Relaxed structures from a DFT study of an O vacancy holding one H in amorphous In-Ga-Mg oxide (In:Ga:Mg = 1:1:1)

They can include metastable forms and reference structures, such as a clean host or a free molecule. Learned potentials proposed many of the starting structures, and made any amorphous part.

A periodic cell (Ga22HIn22Mg22O87, charge -1), relaxed in HSE06:
154
Lattice="12.4633 0 0 0 12.4633 0 0 0 12.4633" pbc="T T T"
Ga 2.887 4.19 0.022
Mg 4.016 7.67 0.042
O 10.716 9.866 0.087
Mg 9.185 3.837 0.178
O 6.267 11.201 0.242
In 4.143 11.272 0.207
O 8.493 0.823 0.617
Ga 11.708 0.941 0.816
O 0.485 11.871 0.798
O 10.709 2.645 1.049
Mg 6.618 9.413 0.974
O 0.206 5.374 1.115
Mg 8.445 7.184 1.057
O 4.535 9.405 1.11
O 0.308 8.163 1.308
O 0.698 1.899 1.472
O 3.333 0.072 1.598
O 5.796 1.524 1.638
Mg 2.007 6.16 1.738
H 2.364 10.148 1.685
O 2.648 4.256 1.817
O 6.135 4.763 1.762
In 7.108 12.252 1.918
O 3.824 7.088 2.006
Mg 9.944 9.755 1.978
In 0.64 10.119 1.979
Ga 9.348 1.659 2.098
Ga 1.635 0.495 2.153
In 12.377 3.652 2.221
O 9.882 7.762 2.23
O 6.954 7.897 2.223
O 8.056 10.378 2.235
O 10.649 0.301 2.304
O 8.64 3.434 2.269
Mg 11.761 6.802 2.372
In 5.618 6.411 2.825
Ga 3.775 8.865 2.785
In 6.664 3.06 2.905
O 11.056 5.007 3.187
O 11.386 10.159 3.228
In 4.345 0.843 3.26
O 8.048 1.08 3.376
O 0.864 11.88 3.53
O 2.431 1.606 3.621
Mg 2.82 3.705 3.631
O 1.156 6.568 3.56
O 5.803 11.989 3.735
In 7.172 9.372 3.834
Ga 11.415 12.03 3.823
O 4.831 2.795 3.92
Ga 9.542 7.352 4.03
In 9.351 4.282 4.089
O 0.781 3.698 4.192
O 8.297 6.07 4.156
O 5.145 9.173 4.155
Ga 2.082 8.014 4.277
O 11.254 7.33 4.615
O 11.614 1.241 4.8
O 5.506 6.419 4.823
O 8.96 8.916 4.885
O 7.533 3.545 4.974
In 12.279 5.47 4.986
Mg 7.228 0.352 5.062
Mg 1.637 11.095 5.118
In 1.041 1.882 5.192
Mg 11.503 9.206 5.154
O 1.007 9.294 5.223
Mg 5.125 10.753 5.422
O 10.515 11.36 5.429
O 3.141 4.428 5.47
Mg 6.916 5.394 5.494
O 7.291 10.864 5.533
O 3.421 11.684 5.497
O 10.449 4.53 5.885
O 2.934 7.617 5.871
Mg 4.915 7.885 5.947
In 4.383 2.867 5.965
Ga 9.018 10.461 5.973
Mg 10.416 0.795 6.231
O 5.77 1.177 6.358
O 8.506 0.899 6.608
O 2.597 1.876 6.621
O 0.997 12.103 6.784
O 0.665 5.826 6.872
Ga 2.816 0.059 7.021
In 7.411 2.687 6.951
In 2.885 5.782 6.96
O 5.278 9.53 7.023
O 5.663 3.984 7.144
O 7.857 5.851 7.095
O 11.696 8.979 7.215
Ga 9.474 5.05 7.344
In 1.31 8.647 7.269
O 9.084 10.391 7.812
O 5.152 6.927 7.894
Ga 5.718 0.589 8.15
O 10.969 0.912 8.068
Mg 6.85 10.044 8.054
O 8.918 3.496 8.23
Ga 12.26 5.366 8.423
O 2.508 7.343 8.351
O 4.028 12.348 8.379
Ga 0.028 12.388 8.406
Mg 8.856 0.021 8.539
O 10.505 5.958 8.54
Ga 6.662 6.109 8.473
O 2.377 9.957 8.509
Mg 4.247 8.68 8.615
Ga 10.722 9.668 8.583
O 12.288 3.522 8.717
O 6.924 11.866 8.739
O 2.989 4.672 8.881
O 6.321 2.121 8.972
Mg 10.547 2.602 9.197
In 4.816 3.658 9.197
O 1.37 0.734 9.419
O 11.722 11.027 9.38
In 1.614 2.902 9.506
O 7.793 7.101 9.611
O 3.501 2.171 9.848
O 6.456 4.778 9.796
Mg 7.81 3.073 9.906
O 6.114 9.498 9.876
Ga 3.245 0.339 10.03
O 9.015 1.482 9.979
O 0.467 6.042 9.996
O 10.081 8.7 10.001
In 2.489 6.424 10.159
Ga 2.183 9.707 10.313
In 9.592 6.347 10.456
O 3.403 8.37 10.7
Mg 6.565 11.344 10.681
Ga 6.777 8.066 10.781
O 8.622 11.323 10.816
O 10.315 4.188 10.92
O 4.974 0.285 11.096
O 2.789 11.305 11.077
O 0.607 9.438 11.194
Ga 9.333 9.719 11.313
Mg 12.164 11.22 11.412
Ga 9.3 0.477 11.47
O 1.418 3.653 11.461
O 11.115 0.422 11.627
In 12.158 4.956 11.626
O 7.359 3.128 11.829
O 4.581 3.758 11.807
O 11.001 6.847 11.886
O 5.744 7.044 11.88
In 5.645 1.962 12.091
In 6.378 5.049 12.082
Ga 11.925 8.371 12.141
O 7.996 8.696 12.121
O 2.798 6.063 12.158
O 8.417 5.698 12.29

A periodic cell (Ga22HIn22Mg22O87, charge +1), relaxed in r2SCAN:
154
Lattice="12.4633 0 0 0 12.4633 0 0 0 12.4633" pbc="T T T"
O 10.75 9.86 0.084
In 4.125 11.282 0.102
Mg 9.155 3.845 0.185
O 6.227 11.184 0.201
O 8.468 0.863 0.585
Ga 11.686 0.844 0.886
Mg 6.599 9.418 0.915
Mg 8.482 7.254 1.016
O 4.41 9.336 1.035
O 0.576 11.624 0.979
O 10.697 2.574 1.105
O 0.098 5.337 1.077
O 0.438 8.049 1.328
O 0.702 1.791 1.442
O 5.702 1.501 1.621
Mg 1.802 6.281 1.598
O 6.019 4.817 1.739
O 3.317 12.221 1.737
O 2.584 4.357 1.763
In 7.088 12.281 1.861
Mg 10.011 9.868 1.98
Ga 9.335 1.64 2.108
Ga 1.619 0.368 2.163
O 8.575 3.449 2.227
In 12.368 3.606 2.203
O 9.893 7.84 2.196
O 6.933 7.987 2.214
O 8.059 10.428 2.202
O 10.559 0.129 2.259
In 0.936 9.904 2.283
Mg 11.686 6.768 2.392
O 3.584 7.152 2.629
In 5.651 6.504 2.802
Ga 3.589 9.131 2.752
In 6.598 3.07 2.85
O 11.033 4.961 3.178
In 4.301 0.724 3.343
O 11.485 10.084 3.276
O 8.015 1.123 3.362
O 2.412 1.579 3.529
Mg 2.766 3.562 3.473
O 1.131 6.367 3.544
O 0.848 11.946 3.703
O 5.871 11.957 3.74
O 4.757 2.776 3.845
In 7.068 9.528 3.805
Ga 11.392 11.973 3.816
O 8.273 6.091 4.038
Ga 9.494 7.419 3.978
In 9.312 4.272 4.051
O 4.952 9.324 4.118
O 0.775 3.631 4.191
Ga 2.807 6.431 4.267
O 11.224 7.324 4.541
O 11.446 1.265 4.674
O 5.507 6.557 4.821
O 8.832 8.917 4.868
O 7.417 3.623 4.99
In 12.231 5.436 5
H 1.715 8.668 4.95
Mg 7.264 0.365 5.051
In 0.939 1.742 5.084
O 3.193 4.789 5.111
Mg 11.521 9.178 5.136
Mg 1.686 11.129 5.245
O 1.081 9.3 5.332
Mg 6.968 5.54 5.407
Mg 5.089 10.888 5.445
O 10.514 11.315 5.435
O 3.443 11.93 5.439
O 7.254 10.878 5.616
O 3.005 7.528 5.709
In 4.37 2.975 5.85
O 10.404 4.522 5.868
Mg 4.908 8.089 5.864
Ga 9.01 10.426 5.984
Mg 10.413 0.775 6.213
O 5.79 1.311 6.299
O 2.568 2.113 6.513
O 8.515 0.897 6.583
O 0.987 12.321 6.709
In 7.492 2.706 6.904
O 0.572 6.104 6.864
Ga 2.804 0.323 6.983
O 5.182 9.665 7.01
In 3.506 5.804 7.093
O 7.814 5.768 7.083
O 5.138 4.281 7.207
O 11.615 8.972 7.166
Ga 9.479 5.064 7.347
In 1.152 8.313 7.299
O 5.225 7.052 7.812
O 9.071 10.427 7.83
Mg 6.826 10.145 7.987
Ga 5.723 0.69 8.096
O 10.951 0.915 8.07
O 8.94 3.504 8.224
O 2.669 7.33 8.286
O 4.018 12.458 8.309
Ga 12.24 5.464 8.391
O 2.174 9.906 8.374
Ga 0.021 12.405 8.405
O 10.465 6.017 8.533
Ga 6.68 6.165 8.467
Mg 8.883 0.035 8.552
Mg 4.21 8.793 8.592
Ga 10.721 9.691 8.573
O 12.269 3.622 8.685
O 6.91 11.964 8.72
O 6.346 2.281 8.809
O 2.946 4.739 8.965
Mg 10.557 2.637 9.193
O 1.398 0.811 9.304
In 4.778 3.711 9.307
O 11.779 11.014 9.387
In 1.607 2.981 9.454
O 7.786 7.189 9.561
O 6.461 4.85 9.786
O 6.086 9.572 9.824
O 3.483 2.21 9.902
Mg 7.838 3.12 9.904
Ga 3.223 0.384 9.985
O 9.034 1.508 9.998
O 0.396 6.194 9.975
O 10.095 8.704 9.99
In 2.42 6.501 10.149
Ga 2.077 9.762 10.182
In 9.577 6.437 10.443
O 3.383 8.475 10.564
Mg 6.58 11.394 10.646
Ga 6.773 8.153 10.733
O 8.642 11.343 10.788
O 10.262 4.175 10.9
O 2.718 11.346 10.995
O 4.957 0.314 11.058
O 0.642 9.376 11.229
Ga 9.367 9.741 11.302
O 1.417 3.783 11.404
Ga 9.339 0.482 11.473
Mg 12.196 11.125 11.525
In 12.092 4.984 11.572
O 11.162 0.334 11.687
O 7.312 3.168 11.815
O 4.561 3.854 11.755
O 10.95 6.873 11.941
O 5.735 7.142 11.869
In 5.6 2.009 12.083
In 6.372 5.123 12.059
O 7.999 8.731 12.085
O 2.797 6.219 12.206
Ga 11.954 8.352 12.207
O 8.4 5.735 12.282
Mg 3.983 7.816 12.295
Ga 2.871 4.293 12.447

A periodic cell (Ga22HIn22Mg22O87, charge +1), relaxed in HSE06:
154
Lattice="12.4633 0 0 0 12.4633 0 0 0 12.4633" pbc="T T T"
O 10.741 9.855 0.087
In 4.135 11.29 0.105
Mg 9.154 3.852 0.18
O 6.223 11.194 0.214
O 8.474 0.863 0.59
Ga 11.68 0.844 0.904
Mg 6.6 9.427 0.916
Mg 8.468 7.257 1.022
O 4.401 9.336 1.013
O 0.573 11.617 0.999
O 10.693 2.575 1.118
O 0.089 5.329 1.075
O 0.43 8.053 1.332
O 0.687 1.787 1.471
O 5.722 1.519 1.612
Mg 1.792 6.273 1.592
O 6.042 4.834 1.741
O 3.319 12.251 1.709
O 2.594 4.371 1.763
In 7.096 12.285 1.862
Mg 10.019 9.857 1.989
Ga 9.331 1.643 2.109
Ga 1.618 0.362 2.168
O 8.578 3.45 2.239
In 12.356 3.61 2.203
O 9.889 7.835 2.195
O 6.921 7.99 2.209
O 8.06 10.431 2.205
O 10.564 0.143 2.284
In 0.944 9.896 2.291
Mg 11.691 6.767 2.399
O 3.589 7.153 2.628
Ga 3.595 9.126 2.737
In 6.604 3.085 2.842
In 5.646 6.508 2.799
O 11.034 4.961 3.186
In 4.317 0.756 3.291
O 11.503 10.082 3.283
O 8.008 1.129 3.354
O 2.429 1.578 3.521
Mg 2.752 3.568 3.467
O 1.123 6.353 3.536
O 0.857 11.949 3.721
O 5.854 11.98 3.721
O 4.77 2.789 3.835
In 7.072 9.522 3.793
Ga 11.402 11.971 3.829
In 9.31 4.289 4.048
O 8.287 6.099 4.041
Ga 9.501 7.427 3.979
O 4.963 9.329 4.095
O 0.765 3.624 4.179
Ga 2.795 6.431 4.252
O 11.227 7.328 4.538
O 11.472 1.245 4.712
O 5.536 6.566 4.809
O 8.814 8.909 4.865
Mg 7.256 0.364 5.034
O 7.427 3.632 4.998
In 12.223 5.434 4.996
In 0.955 1.741 5.064
O 3.193 4.797 5.097
H 1.808 8.658 5.083
Mg 11.554 9.165 5.14
Mg 1.68 11.12 5.265
Mg 6.986 5.55 5.404
O 1.113 9.281 5.376
Mg 5.089 10.881 5.424
O 10.507 11.303 5.428
O 3.439 11.895 5.45
O 7.254 10.881 5.571
O 3.023 7.531 5.677
In 4.373 2.974 5.829
Mg 4.918 8.087 5.844
O 10.388 4.54 5.862
Ga 8.998 10.422 5.972
Mg 10.422 0.747 6.224
O 5.798 1.32 6.29
O 2.581 2.094 6.465
O 8.52 0.886 6.572
O 1.005 12.309 6.745
In 7.513 2.688 6.884
O 0.532 6.102 6.859
Ga 2.819 0.317 6.963
O 5.19 9.657 7
In 3.504 5.804 7.076
O 7.804 5.769 7.092
O 5.088 4.278 7.197
O 11.596 8.975 7.176
Ga 9.469 5.065 7.347
In 1.107 8.317 7.344
O 5.211 7.045 7.81
O 9.057 10.436 7.816
Mg 6.804 10.145 8.014
Ga 5.726 0.697 8.083
O 10.955 0.912 8.074
O 8.937 3.497 8.211
O 4.018 0.025 8.307
O 2.638 7.304 8.255
Ga 12.233 5.444 8.392
O 2.174 9.869 8.399
Ga 0.03 12.416 8.423
Mg 8.871 0.04 8.545
O 10.457 5.99 8.549
Ga 6.668 6.167 8.47
Mg 4.16 8.774 8.548
Ga 10.699 9.711 8.575
O 12.276 3.608 8.7
O 6.902 11.97 8.721
O 6.35 2.293 8.776
O 2.944 4.737 8.969
Mg 10.554 2.633 9.178
In 4.77 3.708 9.282
O 1.389 0.82 9.353
O 11.77 11.019 9.386
In 1.603 2.982 9.494
O 7.779 7.166 9.58
O 6.434 4.845 9.778
O 6.106 9.579 9.844
O 3.485 2.22 9.9
Mg 7.829 3.111 9.889
Ga 3.229 0.393 9.986
O 9.037 1.508 9.998
O 0.408 6.172 9.966
O 10.068 8.722 9.982
In 2.424 6.487 10.132
Ga 2.089 9.757 10.205
In 9.576 6.431 10.449
O 3.375 8.442 10.543
Ga 6.776 8.15 10.739
Mg 6.582 11.401 10.655
O 8.636 11.348 10.806
O 10.271 4.191 10.918
O 2.763 11.334 10.986
O 4.965 0.335 11.071
O 0.642 9.392 11.241
Ga 9.356 9.743 11.309
O 1.416 3.786 11.423
Ga 9.339 0.486 11.475
Mg 12.179 11.124 11.536
In 12.097 4.994 11.571
O 11.155 0.329 11.711
O 7.309 3.173 11.799
O 4.564 3.853 11.774
O 10.969 6.883 11.909
O 5.735 7.13 11.86
In 5.599 2.024 12.084
In 6.375 5.122 12.052
O 7.993 8.733 12.091
O 2.79 6.221 12.193
Ga 11.954 8.362 12.215
O 8.398 5.741 12.284
Mg 3.987 7.808 12.276
Ga 2.878 4.304 12.45

A periodic cell (Ga22HIn22Mg22O87, charge +1), relaxed in r2SCAN:
154
Lattice="12.4633 0 0 0 12.4633 0 0 0 12.4633" pbc="T T T"
Ga 2.986 4.345 0.117
O 10.803 9.977 0.134
O 8.302 5.637 0.177
In 4.178 11.225 0.201
Mg 9.072 3.731 0.251
O 6.29 11.039 0.272
O 8.509 0.763 0.561
O 0.428 7.62 0.695
Ga 11.788 0.811 0.842
H 0.908 8.458 0.759
Mg 7.078 9.374 0.916
O 0.617 11.761 0.924
O 10.677 2.53 1.007
O 0.127 5.08 0.984
O 4.218 9.259 0.953
O 0.749 1.867 1.469
Mg 11.179 6.549 1.501
O 5.772 1.43 1.61
Mg 1.671 6.258 1.653
O 3.343 12.246 1.786
Mg 10.041 9.69 1.933
In 7.127 12.21 1.896
O 2.935 4.602 1.973
Mg 7.769 6.481 2.003
Ga 9.362 1.553 2.079
O 6.137 4.994 2.052
Ga 1.646 0.425 2.191
O 8.611 3.369 2.229
In 12.136 3.509 2.237
O 9.707 7.717 2.245
O 10.665 0.204 2.272
O 6.522 8.113 2.304
In 0.846 10.038 2.324
O 8.171 10.379 2.285
Ga 4.712 8.603 2.605
In 6.647 2.994 2.844
O 3.386 7.331 2.828
O 10.905 5.055 3.048
In 4.518 5.545 3.329
O 11.354 10.094 3.341
In 4.341 0.652 3.424
O 8.08 1.058 3.379
Mg 2.566 3.484 3.509
O 2.412 1.527 3.646
O 1.003 6.497 3.56
O 0.816 11.919 3.654
O 4.797 2.729 3.791
O 5.953 11.896 3.78
In 7.177 9.523 3.932
Ga 11.354 11.992 3.857
O 8.314 6.117 3.951
O 0.675 3.614 4.107
In 9.286 4.227 4.058
Ga 9.649 7.392 4.07
Ga 2.076 7.8 4.203
O 5.07 9.287 4.277
O 11.478 1.31 4.703
O 5.503 6.492 4.833
O 7.436 3.604 4.939
In 12.141 5.429 4.877
O 3.319 4.584 5.031
O 11.166 7.302 5.022
O 8.893 8.882 4.964
Mg 7.348 0.365 5.118
Mg 11.656 9.187 5.142
O 1.235 9.294 5.091
Mg 1.761 11.157 5.148
In 0.93 1.807 5.211
Mg 7.02 5.554 5.363
O 3.539 11.91 5.411
Mg 5.174 10.829 5.516
O 10.54 11.437 5.515
O 7.372 10.897 5.738
In 4.492 2.957 5.825
O 10.333 4.507 5.833
O 2.894 7.477 5.892
Mg 4.894 7.867 6.043
Ga 9.137 10.407 6.036
Mg 10.436 0.898 6.268
O 5.83 1.234 6.293
O 2.652 2.132 6.554
O 8.55 0.972 6.703
O 1.126 12.292 6.711
O 0.575 5.026 6.751
In 2.622 5.557 6.789
Ga 2.932 0.329 6.954
In 7.489 2.81 6.958
O 5.34 9.56 7.017
O 5.629 4.059 7.129
O 7.873 5.884 7.057
O 11.86 9.161 7.148
In 1.427 8.668 7.167
Ga 9.549 5.16 7.367
Mg 6.977 10.108 7.938
O 9.222 10.386 7.897
O 11.256 1.2 7.998
O 5.131 7.013 8.007
Ga 5.835 0.65 8.088
O 1.528 6.879 8.225
O 8.983 3.599 8.262
O 4.114 12.448 8.301
Ga 0.162 0.064 8.401
O 2.624 9.816 8.363
Ga 12.411 5.631 8.454
Ga 6.678 6.152 8.452
O 10.604 6.02 8.588
Ga 10.931 9.767 8.583
Mg 8.844 12.45 8.624
Mg 4.545 8.854 8.7
O 6.948 11.878 8.745
O 3.021 4.707 8.818
O 6.446 2.175 8.921
In 4.914 3.698 9.128
Mg 10.603 2.695 9.205
O 1.586 0.836 9.325
O 12.368 3.842 9.31
O 11.942 11.126 9.355
In 1.777 2.942 9.558
O 7.897 7.109 9.573
O 6.512 4.832 9.811
O 6.165 9.508 9.796
Ga 3.394 0.354 10.006
O 9.138 1.468 9.972
O 3.7 2.22 9.97
Mg 7.93 3.076 9.951
In 2.464 6.41 10.099
O 10.584 8.717 10.089
Ga 2.229 9.725 10.151
O 0.359 6.355 10.368
O 3.431 8.281 10.386
In 9.386 6.14 10.657
Ga 6.875 8.104 10.732
Mg 6.668 11.291 10.688
O 8.76 11.299 10.702
O 10.076 4.091 10.949
O 2.873 11.264 10.975
O 5.044 0.206 11.114
O 0.739 9.337 11.095
Ga 12.048 7.896 11.302
Ga 9.555 9.719 11.312
Ga 9.434 0.426 11.455
O 1.628 3.721 11.508
In 12.122 4.649 11.463
O 11.256 0.351 11.628
Mg 12.234 11.046 11.592
O 7.321 3.122 11.837
O 5.795 7.1 11.816
O 8.135 8.742 11.92
O 4.643 3.816 11.991
O 10.807 6.698 11.99
In 5.631 1.948 12.058
In 6.34 5.087 12.135
O 2.889 6.186 12.195
Mg 4.045 7.771 12.182

A periodic cell (Ga22HIn22Mg22O87, charge +1), relaxed in HSE06:
154
Lattice="12.4633 0 0 0 12.4633 0 0 0 12.4633" pbc="T T T"
Ga 2.996 4.36 0.127
O 10.786 9.985 0.142
O 8.288 5.62 0.18
In 4.178 11.222 0.201
Mg 9.065 3.718 0.253
O 6.281 11.043 0.281
O 8.511 0.759 0.568
O 0.426 7.615 0.69
H 0.901 8.449 0.767
Ga 11.777 0.8 0.862
O 4.211 9.255 0.942
Mg 7.094 9.388 0.92
O 0.61 11.758 0.938
O 10.666 2.524 1.029
O 0.108 5.083 0.981
O 0.731 1.862 1.48
Mg 11.161 6.556 1.483
O 5.791 1.439 1.612
Mg 1.647 6.257 1.669
O 3.347 12.268 1.761
Mg 10.048 9.699 1.946
In 7.127 12.215 1.9
O 2.929 4.624 1.979
Mg 7.732 6.468 2.004
Ga 9.355 1.548 2.087
O 6.127 4.993 2.079
Ga 1.647 0.425 2.185
O 8.603 3.365 2.238
In 12.127 3.512 2.226
O 9.716 7.729 2.245
O 10.666 0.212 2.301
O 6.521 8.122 2.29
In 0.855 10.04 2.339
O 8.169 10.388 2.291
Ga 4.714 8.609 2.593
In 6.648 3.001 2.849
O 3.398 7.34 2.851
O 10.902 5.052 3.046
In 4.516 5.554 3.343
In 4.344 0.659 3.398
O 8.073 1.057 3.379
O 11.363 10.099 3.357
Mg 2.552 3.498 3.502
O 2.423 1.536 3.625
O 1.014 6.495 3.58
O 0.827 11.926 3.664
O 4.811 2.715 3.79
O 5.941 11.907 3.765
O 8.31 6.129 3.944
In 7.178 9.523 3.924
Ga 11.362 11.992 3.876
In 9.276 4.25 4.048
O 0.662 3.608 4.09
Ga 9.644 7.404 4.061
Ga 2.089 7.793 4.219
O 5.089 9.292 4.259
O 11.503 1.292 4.74
O 5.505 6.488 4.844
O 7.448 3.612 4.942
In 12.128 5.429 4.864
O 3.321 4.577 5.027
O 11.16 7.3 5.009
O 8.879 8.884 4.958
Mg 7.343 0.361 5.112
Mg 11.674 9.171 5.144
O 1.252 9.281 5.109
In 0.946 1.803 5.182
Mg 1.757 11.15 5.158
Mg 7.024 5.557 5.365
O 3.536 11.896 5.403
Mg 5.171 10.823 5.5
O 10.523 11.442 5.517
O 7.368 10.896 5.721
In 4.491 2.946 5.805
O 10.317 4.523 5.818
O 2.897 7.459 5.91
Ga 9.129 10.407 6.031
Mg 4.9 7.854 6.061
Mg 10.442 0.89 6.287
O 5.832 1.228 6.283
O 2.658 2.117 6.51
O 8.549 0.973 6.705
O 0.559 5.032 6.734
O 1.144 12.283 6.732
In 2.592 5.54 6.774
Ga 2.943 0.324 6.934
In 7.491 2.804 6.943
O 5.336 9.564 7.01
O 5.62 4.034 7.106
O 7.872 5.879 7.063
In 1.426 8.657 7.178
O 11.869 9.161 7.151
Ga 9.545 5.153 7.363
Mg 6.963 10.111 7.938
O 9.221 10.389 7.888
O 11.276 1.22 8.001
O 5.162 7.028 8.013
Ga 5.839 0.645 8.069
O 1.509 6.863 8.22
O 4.111 0.012 8.297
O 8.976 3.593 8.257
Ga 0.178 0.084 8.409
Ga 12.408 5.62 8.447
O 2.621 9.788 8.371
Ga 6.69 6.152 8.461
O 10.604 5.994 8.589
Ga 10.938 9.789 8.575
Mg 8.827 12.45 8.626
Mg 4.549 8.85 8.696
O 6.938 11.873 8.747
O 3.018 4.712 8.803
O 6.449 2.172 8.888
In 4.91 3.69 9.084
Mg 10.604 2.697 9.202
O 12.387 3.848 9.318
O 11.943 11.146 9.343
O 1.591 0.857 9.353
In 1.784 2.95 9.592
O 7.905 7.073 9.607
O 6.48 4.821 9.798
O 6.171 9.498 9.793
Mg 7.914 3.049 9.932
Ga 3.405 0.369 10.006
O 9.144 1.464 9.973
O 3.71 2.241 9.964
In 2.459 6.411 10.086
O 10.597 8.75 10.087
Ga 2.238 9.725 10.159
O 0.363 6.362 10.373
O 3.425 8.27 10.38
In 9.391 6.112 10.674
Ga 6.879 8.098 10.735
Mg 6.666 11.284 10.691
O 8.752 11.303 10.71
O 10.106 4.096 10.973
O 2.907 11.259 10.963
O 5.045 0.226 11.126
O 0.74 9.348 11.095
Ga 12.05 7.905 11.293
Ga 9.552 9.723 11.312
Ga 9.431 0.424 11.459
O 1.633 3.725 11.528
In 12.139 4.663 11.46
Mg 12.22 11.041 11.609
O 11.245 0.341 11.652
O 7.319 3.117 11.815
O 5.796 7.085 11.804
O 8.124 8.76 11.914
O 4.654 3.807 12.048
O 10.799 6.723 11.979
In 5.635 1.952 12.074
In 6.34 5.079 12.107
O 2.896 6.183 12.169
Mg 4.051 7.764 12.171

A periodic cell (Ga22HIn22Mg22O87, charge +1), relaxed in r2SCAN:
154
Lattice="12.4633 0 0 0 12.4633 0 0 0 12.4633" pbc="T T T"
O 10.876 9.852 0.045
Ga 2.991 4.372 0.135
Mg 9.094 3.894 0.248
In 4.196 11.272 0.243
O 6.271 11.003 0.254
O 8.284 5.694 0.395
O 8.491 0.761 0.532
Ga 11.743 0.822 0.826
Mg 7.028 9.324 0.902
O 0.614 11.622 0.918
O 10.679 2.557 0.958
O 0.1 5.149 0.995
O 4.086 9.299 1.032
O 0.356 8.018 1.316
O 0.726 1.794 1.439
O 5.733 1.429 1.55
Mg 11.072 6.49 1.603
Mg 1.622 6.319 1.675
Mg 9.894 9.611 1.878
O 3.301 12.143 1.875
In 7.099 12.219 1.86
Ga 9.324 1.587 2.035
O 2.914 4.577 1.987
O 6.091 4.976 2.128
Mg 7.681 6.472 2.111
O 10.623 0.212 2.218
Ga 1.612 0.365 2.206
O 8.593 3.36 2.221
In 12.16 3.508 2.217
In 0.513 9.933 2.189
O 8.117 10.377 2.248
O 9.615 7.695 2.293
O 6.461 8.142 2.348
Ga 4.666 8.626 2.654
In 6.611 2.98 2.825
O 3.366 7.311 2.785
O 10.884 5.003 3.054
O 8.052 1.055 3.345
O 11.184 10.089 3.274
In 4.482 5.526 3.36
In 4.309 0.625 3.461
Mg 2.537 3.479 3.538
O 2.358 1.51 3.616
O 1.073 6.293 3.628
O 0.738 11.852 3.6
O 5.958 11.86 3.74
O 4.779 2.675 3.81
Ga 11.292 12.01 3.816
In 7.105 9.61 3.93
O 8.279 6.093 4.027
O 0.641 3.56 4.112
In 9.249 4.208 4.059
Ga 9.574 7.399 4.122
O 1.259 9.267 4.12
Ga 2.12 7.626 4.209
O 5.003 9.306 4.325
O 11.447 1.318 4.651
O 7.407 3.59 4.946
In 12.127 5.371 4.904
O 5.461 6.515 4.853
O 11.157 7.277 4.968
O 8.797 8.879 4.969
Mg 11.764 9.109 4.988
Mg 1.816 11.042 5.007
Mg 7.329 0.386 5.107
O 3.316 4.58 5.052
In 0.914 1.745 5.196
O 3.551 12.002 5.325
Mg 6.949 5.531 5.409
O 10.466 11.483 5.434
Mg 5.125 10.841 5.57
O 7.344 10.927 5.749
In 4.478 2.948 5.842
O 10.339 4.458 5.823
O 2.877 7.49 5.877
Ga 9.12 10.413 5.982
Mg 4.886 7.907 6.067
Mg 10.399 0.898 6.206
H 2.493 9.941 6.225
O 5.825 1.24 6.31
O 2.639 2.132 6.546
O 1.107 12.328 6.629
O 8.533 1.009 6.679
O 0.62 5.045 6.776
In 2.654 5.601 6.827
Ga 2.921 0.324 6.913
In 7.467 2.821 6.966
O 12.011 9.265 6.986
O 5.616 4.079 7.126
O 7.875 5.896 7.066
O 5.341 9.586 7.062
Ga 9.544 5.153 7.326
In 1.602 8.85 7.284
O 9.272 10.419 7.829
Mg 7 10.144 7.932
O 11.15 1.048 7.989
O 5.161 7.043 8.03
Ga 5.839 0.675 8.112
O 9.002 3.611 8.242
O 1.631 6.997 8.222
Ga 0.171 0.031 8.339
O 4.107 0.01 8.28
O 10.672 6.076 8.434
Ga 10.98 9.746 8.45
Ga 0.006 5.566 8.466
Ga 6.714 6.192 8.485
Mg 8.903 0.043 8.58
O 2.752 9.903 8.636
O 6.988 11.916 8.744
O 3.005 4.721 8.849
Mg 4.59 8.878 8.78
O 6.445 2.215 8.941
Mg 10.617 2.652 9.105
In 4.899 3.739 9.144
O 12.338 3.694 9.248
O 1.57 0.809 9.304
O 12.014 11.056 9.306
In 1.776 2.929 9.576
O 7.948 7.103 9.618
O 6.499 4.869 9.821
O 6.238 9.517 9.811
Mg 7.954 3.185 9.95
O 10.425 8.726 9.907
Ga 3.391 0.345 9.998
O 9.16 1.55 9.973
O 3.7 2.217 9.991
In 2.412 6.465 10.129
O 0.362 6.146 10.248
In 9.816 6.499 10.384
Ga 2.328 9.715 10.364
O 3.497 8.254 10.515
Mg 6.682 11.315 10.682
O 8.793 11.363 10.676
Ga 6.945 8.114 10.769
O 10.101 4.356 10.959
O 5.073 0.221 11.095
O 2.815 11.361 11.108
O 0.775 9.363 11.206
Ga 9.558 9.761 11.173
Ga 9.427 0.495 11.435
Mg 12.341 11.143 11.438
In 12.155 4.613 11.475
O 11.256 0.325 11.619
O 1.633 3.659 11.561
O 7.357 3.17 11.836
O 5.851 7.195 11.923
O 8.197 8.823 11.937
In 5.635 2.013 12
O 4.666 3.914 11.963
In 6.424 5.152 12.132
O 10.93 6.896 12.079
Ga 12.041 8.32 12.075
O 2.782 6.224 12.262
Mg 4.047 7.741 12.304
